Computed values

BiBaO$_3$ (#221), external pressure of 4 GPa by LAK -> density of states within about 0.2 eV of the Fermi energy 0.149 states/eV per atom
Rh$_3$YbB$_2$ (#191) by GGA-PBEsol (remark: doubtful: two programs disagree under PBEsol) -> density of states within about 0.2 eV of the Fermi energy 0.179 states/eV per atom
AuNb$_3$ (#129), keeping the Nb$_3$Cu lattice by r2SCAN meta-GGA -> density of states within about 0.2 eV of the Fermi energy 0.775 states/eV per atom
WTi$_8$ (#139) by r2SCAN meta-GGA -> density of states within about 0.2 eV of the Fermi energy 1.894 states/eV per atom
Bi$_2$Sn$_2$Ca (#166), -3% (10$\bar{1}$0) biaxial strain, out-of-plane dimension fixed by DFT-LDA -> density of states within about 0.2 eV of the Fermi energy 0.090 states/eV per atom, total energy per atom referenced to zero strain 18.28 meV atom⁻¹, ⟨σ$_∥$⟩ (tension positive) -3.478 GPa
A15 PtTi$_3$ by DFT-LDA -> density of states within about 0.2 eV of the Fermi energy 1.293 states/eV per atom
ZnCa$_2$Sb$_2$ (#12) by vdW-DF-C09 -> density of states within about 0.2 eV of the Fermi energy 0.123 states/eV per atom
GaZnAgIr (#216), keeping the IrRhZnGa lattice by DFT-LDA -> density of states within about 0.2 eV of the Fermi energy 0.355 states/eV per atom, average Fermi velocity 8.595 10⁵ m/s
PbHgLa (#186) by r2SCAN meta-GGA -> density of states within about 0.2 eV of the Fermi energy 0.585 states/eV per atom, Voigt–Reuss–Hill shear modulus 17.80 GPa, polycrystalline Young's modulus (Hill) 47.81 GPa, second-order elastic constant C$_{11}$ 81.17 GPa, second-order elastic constant C$_{12}$ 61.08 GPa, second-order elastic constant C$_{13}$ 31.43 GPa
PtNiPd$_2$Ge$_2$ (#115), keeping the Pd$_2$CoNiGe$_2$ lattice by r2SCAN meta-GGA -> density of states within about 0.2 eV of the Fermi energy 0.165 states/eV per atom
Ni$_5$Mo (#189) by LDA (VWN) -> density of states within about 0.2 eV of the Fermi energy 1.156 states/eV per atom
GaNi$_5$P (#123), biaxial ε$_∥$ = -2%, (100) plane by HSE03 -> density of states within about 0.2 eV of the Fermi energy 0.107 states/eV per atom, total energy per atom referenced to zero strain 9.011 meV atom⁻¹, ⟨σ$_∥$⟩ (tension positive) -6.729 GPa
Ru$_4$WTi$_5$ (#123), external pressure of 8 GPa by r2SCAN+rVV10 -> density of states within about 0.2 eV of the Fermi energy 0.409 states/eV per atom
BiPu$_4$N$_3$ (#221) by v2-sregTM -> density of states within about 0.2 eV of the Fermi energy 1.522 states/eV per atom, spin polarization P close to the Fermi level 91.84 %, maximum site-projected spin moment 4.950 μB
La4Ir3Zn (Pmm2), +1.5% uniaxial strain along [100] by r2SCAN meta-GGA -> density of states within about 0.2 eV of the Fermi energy 0.640 states/eV per atom, total energy per atom referenced to zero strain 1.057 meV atom⁻¹, axial stress under uniaxial loading (tensile positive) 0.902 GPa
V$_2$Ti$_2$CN$_3$ (#65), uniaxial strain ∥ [001]: +2.4% by TM -> density of states within about 0.2 eV of the Fermi energy 0.493 states/eV per atom
BiInZr$_6$ (#200) by HSE06 hybrid DFT -> density of states within about 0.2 eV of the Fermi energy 0.938 states/eV per atom
AgPtIr$_2$Mo$_4$ (#25), biaxial ε$_∥$ = +1.5%, (001) plane by r2SCAN-L -> density of states within about 0.2 eV of the Fermi energy 0.600 states/eV per atom
SnFe$_6$Si (#166) by BEEF-vdW -> density of states within about 0.2 eV of the Fermi energy 0.750 states/eV per atom, spin polarization P close to the Fermi level -18.03 %, maximum site-projected spin moment 2.495 μB
HfFe4Al (F-43m), spins tetrahedral by GGA-PBEsol (remark: doubtful) -> density of states within about 0.2 eV of the Fermi energy 1.272 states/eV per atom
AlIn$_3$N$_2$Sb$_2$ (#25) by HSE06 hybrid DFT -> density of states within about 0.2 eV of the Fermi energy 0.211 states/eV per atom
CoNi$_3$ (#194) by GGA-PBEsol -> density of states within about 0.2 eV of the Fermi energy 1.534 states/eV per atom, spin polarization P close to the Fermi level -79.31 %, maximum site-projected spin moment 1.723 μB; vs lab value: CoNi3 (Fm-3m): ordered moment = 1.9 μB (for Co, neutron diffraction)
NbWCd$_2$N$_4$ (#187), external pressure of 7.5 GPa by GGA-PBEsol -> density of states within about 0.2 eV of the Fermi energy 0.340 states/eV per atom
SnCo$_4$U (#216), uniaxial strain ∥ [111]: +0.5% by GGA-PBEsol -> density of states within about 0.2 eV of the Fermi energy 1.251 states/eV per atom, total energy per atom referenced to zero strain 0.211 meV atom⁻¹, axial stress under uniaxial loading (tensile positive) 1.014 GPa